Simulation summary

PbZrI₆ in No. 163 by r2SCAN+rVV10 → net magnetic moment 0.00 μB/atom
Li₂Ni₂B in No. 55 by DFT-r2SCAN → net magnetic moment 0.00 μB/atom